Computed values

An ordered monolayer of the phosphonic acid C7H9O3P (R-PO(OH)2 → RPO3H* + H*, R = benzyl, H* on a surface anion) on bare m-WO3(001) surface (3.69 molecules per nm², 2 per cell) was studied in rev-vdW-DF2 (remark: not checked against measurements; protons moved, so the layer isn't quite the equation's product), where its energy change per molecule on reaction of the gas with the uncoated surface (negative if energy is released) equals -2.36 eV and its areal reaction energy ΔE/A (uncoated surface and gas as reference, ΔE < 0 favorable) equals -8.7 eV/nm².
An ordered monolayer of the carboxylic acid C3H6O2 (R-COOH → RCOO* + ½ H2, R = ethyl) on bare NiAl(110) (3.46 molecules per nm², 2 per cell) was studied in optB88-vdW on rev-vdW-DF2 geometries (remark: not checked against measurements), where its energy change per molecule on reaction of the gas with the uncoated surface (negative if energy is released) equals -1.82 eV.
An ordered monolayer of the alcohol C10H5F17O (R-OH → RO* + ½ H2, R = 1H,1H,2H,2H-perfluorodecyl) on bare Cu(111) (3.04 molecules per nm², 1 per cell) was studied in rev-vdW-DF2 (remark: not checked against measurements), where its energy change per molecule on reaction of the gas with the uncoated surface (negative if energy is released) equals -0.88 eV, its areal reaction energy ΔE/A (uncoated surface and gas as reference, ΔE < 0 favorable) equals -2.7 eV/nm² and its surface work function prior to functionalisation equals 5.06 eV.
An ordered monolayer of the thiol C12H10S (R-SH → RS* + ½ H2, R = biphenyl-4-yl) on bare Al(111) surface (4.15 molecules per nm², 2 per cell) was studied in r2SCAN+rVV10 on rev-vdW-DF2 geometries (remark: not checked against measurements; a thicker slab binds a little more weakly), where its energy change per molecule on reaction of the gas with the uncoated surface (negative if energy is released) equals -1.75 eV.
An ordered monolayer of the carboxylic acid C9H18O2 (R-COOH → RCOO* + ½ H2, R = octyl) on bare WC(0001), ending in W (3.9 molecules per nm², 2 per cell) was studied in rev-vdW-DF2 (remark: not checked against measurements; a carboxylate has bent over, and binds through its carbon too), where its energy change per molecule on reaction of the gas with the uncoated surface (negative if energy is released) equals -2.56 eV and its areal reaction energy ΔE/A (uncoated surface and gas as reference, ΔE < 0 favorable) equals -10.0 eV/nm².
An ordered monolayer of the thiol C11H25NS (R-SH → RS* + ½ H2, R = 11-aminoundecyl) on bare Mo(110) surface (4.09 molecules per nm², 2 per cell) was studied in r2SCAN+rVV10 on rev-vdW-DF2 geometries (remark: not checked against measurements), where its energy change per molecule on reaction of the gas with the uncoated surface (negative if energy is released) equals -3.66 eV and its surface work function prior to functionalisation equals 4.77 eV.
Within BEEF-vdW on rev-vdW-DF2 geometries, an ordered monolayer of the thiol C12H26S (R-SH → RS* + ½ H2, R = dodecyl) on bare Co(0001) surface (3.81 molecules per nm², 1 per cell) (remark: not checked against measurements) is found to have an energy change per molecule on reaction of the gas with the uncoated surface (negative if energy is released) of -1.92 eV and a surface work function prior to functionalisation of 5.14 eV.
Within optB88-vdW on rev-vdW-DF2 geometries, an ordered monolayer of the thiol C4H10S (R-SH → RS* + ½ H2, R = butyl) on bare Ru(10-10) (4.36 molecules per nm², 1 per cell) (remark: not checked against measurements) is found to have an energy change per molecule on reaction of the gas with the uncoated surface (negative if energy is released) of -2.75 eV.
An ordered monolayer of the phosphonic acid C11H23O3P (R-PO(OH)2 → RPO3H* + ½ H2, R = undec-10-enyl) on unmodified TiN (100) surface (4.48 molecules per nm², 2 per cell) was studied in optB88-vdW on rev-vdW-DF2 geometries (remark: not checked against measurements), where its energy change per molecule on reaction of the gas with the uncoated surface (negative if energy is released) equals -4.38 eV.
An ordered monolayer of the alkene C8H8 (C-H* + R-CH=CH2 → C-CH2CH2R*, R = phenyl) on H-terminated (111) face of diamond, one H on every top C atom (5.21 molecules per nm², 2 per cell) was studied in rev-vdW-DF2 (remark: not checked against measurements), where its energy change per molecule on reaction of the gas with the uncoated surface (negative if energy is released) equals -0.24 eV and its areal reaction energy ΔE/A (uncoated surface and gas as reference, ΔE < 0 favorable) equals -1.3 eV/nm².
An ordered monolayer of the silanetriol C8H20O3Si (O-H* + R-Si(OH)3 → O-Si(OH)2R* + H2O, R = octyl) on hydroxylated monoclinic HfO2(-111), with 2.3 terminal OH and 2.3 bridging OH per nm² (4.58 molecules per nm², 2 per cell) was studied in rev-vdW-DF2 (remark: not checked against measurements; the silanes aren't cross-linked), where its energy change per molecule on reaction of the gas with the uncoated surface (negative if energy is released) equals -1.62 eV and its areal reaction energy ΔE/A (uncoated surface and gas as reference, ΔE < 0 favorable) equals -7.4 eV/nm².
Within r2SCAN+rVV10 on rev-vdW-DF2 geometries, an ordered monolayer of the amine C6H7N (R-NH2 → RNH2*, R = phenyl) on bare θ-TaN(0001), ending in Ta (3.36 molecules per nm², 1 per cell) (remark: not checked against measurements; the uncoated surface has a lower, rebuilt form; a ring has leant over, and binds through its carbons) is found to have an energy change per molecule on reaction of the gas with the uncoated surface (negative if energy is released) of -3.33 eV.
An ordered monolayer of the thiol C2H6S (R-SH → RS* + ½ H2, R = ethyl) on bare Pt(111) surface (3.75 molecules per nm², 1 per cell) was studied in r2SCAN+rVV10 on rev-vdW-DF2 geometries (remark: not checked against measurements), where its energy change per molecule on reaction of the gas with the uncoated surface (negative if energy is released) equals -1.81 eV and its surface work function prior to functionalisation equals 5.82 eV.
Within r2SCAN+rVV10 on rev-vdW-DF2 geometries, an ordered monolayer of the phosphonic acid C10H6F17O3P (R-PO(OH)2 → RPO3H* + H*, R = 1H,1H,2H,2H-perfluorodecyl, H* on a surface anion) on bare tetragonal SrTiO3(001), TiO2-ended (2.2 molecules per nm², 2 per cell) (remark: not checked against measurements) is found to have an energy change per molecule on reaction of the gas with the uncoated surface (negative if energy is released) of -4.04 eV.
Within BEEF-vdW on rev-vdW-DF2 geometries, an ordered monolayer of the phosphonic acid C18H39O3P (R-PO(OH)2 → RPO3H* + H*, R = octadecyl, H* on a surface anion) on unmodified RuO2 (110) surface (5.1 molecules per nm², 2 per cell) (remark: not checked against measurements; r2SCAN+rVV10's magnetism here may be an artefact; not every molecule is bonded to the surface; protons moved, so the layer isn't quite the equation's product; without spin, though the layer may be magnetic) is found to have an energy change per molecule on reaction of the gas with the uncoated surface (negative if energy is released) of -3.04 eV.
An ordered monolayer of the phosphonic acid C12H11O3P (R-PO(OH)2 → RPO3H* + H*, R = biphenyl-4-yl, H* on a surface anion) on adsorbate-free wurtzite-structure ZnO(10-10) (2.98 molecules per nm², 1 per cell) was studied in rev-vdW-DF2 (remark: not checked against measurements), where its energy change per molecule on reaction of the gas with the uncoated surface (negative if energy is released) equals -3.78 eV and its areal reaction energy ΔE/A (uncoated surface and gas as reference, ΔE < 0 favorable) equals -11.3 eV/nm².
An ordered monolayer of the amine C4H11N (R-NH2 → RNH2*, R = butyl) on bare Au(111) surface (3.92 molecules per nm², 2 per cell) was studied in r2SCAN+rVV10 on rev-vdW-DF2 geometries (remark: not checked against measurements; without the herringbone reconstruction; not every molecule is bonded to the surface), where its energy change per molecule on reaction of the gas with the uncoated surface (negative if energy is released) equals -1.00 eV.
An ordered monolayer of the thiol C10H5F17S (R-SH → RS* + H*, R = 1H,1H,2H,2H-perfluorodecyl, H* on a surface anion) on bare AlN(10-10) (2.59 molecules per nm², 2 per cell) was studied in r2SCAN+rVV10 on rev-vdW-DF2 geometries (remark: not checked against measurements; a packing with broken molecules is lower, so the layer may not last), where its energy change per molecule on reaction of the gas with the uncoated surface (negative if energy is released) equals -3.98 eV.
An ordered monolayer of the carboxylic acid C13H26O2 (R-COOH → RCOO* + H*, R = dodecyl, H* on a surface anion) on bare rutile TiO2(110) (3.49 molecules per nm², 2 per cell) was studied in rev-vdW-DF2 (remark: not checked against measurements; sensitive to the slab's thickness), where its energy change per molecule on reaction of the gas with the uncoated surface (negative if energy is released) equals -2.52 eV and its areal reaction energy ΔE/A (uncoated surface and gas as reference, ΔE < 0 favorable) equals -8.8 eV/nm².
An ordered monolayer of the phosphonic acid C8H19O3P (R-PO(OH)2 → RPO3* + H2, R = octyl) on unmodified RuAl (110) surface (3.99 molecules per nm², 1 per cell) was studied in r2SCAN+rVV10 on rev-vdW-DF2 geometries (remark: not checked against measurements; r2SCAN+rVV10's magnetism here may be an artefact), where its energy change per molecule on reaction of the gas with the uncoated surface (negative if energy is released) equals -2.43 eV and its surface work function prior to functionalisation equals 4.81 eV.
Within r2SCAN+rVV10 on rev-vdW-DF2 geometries, an ordered monolayer of the sulfonic acid C4H10O3S (R-SO3H → RSO3* + H*, R = butyl, H* on a surface anion) on adsorbate-free β-phase Ga2O3(010) (4.37 molecules per nm², 3 per cell) (remark: not checked against measurements; the uncoated surface has a lower, rebuilt form) is found to have an energy change per molecule on reaction of the gas with the uncoated surface (negative if energy is released) of -3.30 eV.
Within optB88-vdW on rev-vdW-DF2 geometries, an ordered monolayer of the silanetriol C11H24O3Si (O-H* + R-Si(OH)3 → O-Si(OH)2R* + H2O, R = undec-10-enyl) on 4H-SiC(0001), with one OH on each top Si atom (4.07 molecules per nm², 1 per cell) (remark: not checked against measurements; on the hexagonally stacked one of this polytype's two terraces; the silanes aren't cross-linked) is found to have an energy change per molecule on reaction of the gas with the uncoated surface (negative if energy is released) of -1.64 eV.
Within BEEF-vdW on rev-vdW-DF2 geometries, an ordered monolayer of the thiol C6H6S (R-SH → RS* + H*, R = phenyl, H* on a surface anion) on bare GaN(10-10) (3.04 molecules per nm², 1 per cell) (remark: not checked against measurements) is found to have an energy change per molecule on reaction of the gas with the uncoated surface (negative if energy is released) of -2.70 eV.
An ordered monolayer of the phosphonic acid C8H19O3P (R-PO(OH)2 → RPO3H* + H*, R = octyl, H* on a surface anion) on unpassivated (0001) face of hexagonal La2O3 (3.74 molecules per nm², 2 per cell) was studied in BEEF-vdW on rev-vdW-DF2 geometries (remark: not checked against measurements; protons moved, so the layer isn't quite the equation's product; includes a rearrangement of the surface), where its energy change per molecule on reaction of the gas with the uncoated surface (negative if energy is released) equals -3.66 eV.